Simulation summary

Crystal, Symmetry, Case, Theory, Remark, Result
amorphous In-Zn-O with In:Zn = 1:5, -, "Zn atom (bonded to 4 O at 1.92 to 2.12 Å) (the lower in coupling of 2 such), pristine structure from quench run 1", r2SCAN with semicore states, "such values missed their lab check; a learned potential made the glass; the sign means little, as η is near 1", quadrupole coupling C_Q of ⁶⁷Zn -19.9 MHz
InGaZnO4, P2/m, "F on O's site next to Li on Zn's site, Ga and Zn ordered in rows, charge +1, spin 1/2, on the O site with 3 In and 1 Zn at a mean 2.12 Å, about Cs symmetry, nucleus: Zn with 4 O at 1.93 to 1.98 Å, 2.53 Å from the atom with the most spin", r2SCAN on HSE06 geometries, the isotropic part lacks core polarization, isotropic ⁶⁷Zn hyperfine coupling a -19.8 MHz; axial ⁶⁷Zn hyperfine coupling b (A∥ = a + 2b) 4.13 MHz